First-principles data

hexagonal Y2O2S, Vac_{O} center / the study of a defect in DD-RSH-CAM (on r2SCAN's structures) / defect's acceptor level by DD-RSH-CAM, above the valence-band top 4.44 eV / defect's deepest level by DD-RSH-CAM, from the nearer band edge 2.35 eV / anion vacancy's donor level below the conduction-band bottom, by DD-RSH-CAM 1.57 eV